Simulation summary

Formula	Case	Theory	Bader charge of the Zr atom [e]	Total Bader charge of the ligands [e]	Outward displacement of the Zr atom [Å]	Length of the Zr atom's shortest bond to the surface [Å]	Number of the Zr atom's remaining bonds to the surface
β-ZrF4(100) with one added ZrF4 unit	added Zr atom (originally bonded to 6 F) carrying 1 acac (the surface has 1 F fewer), cell area 1.54 nm²	r2SCAN+rVV10	2.83	-0.52	0.14	2.12	4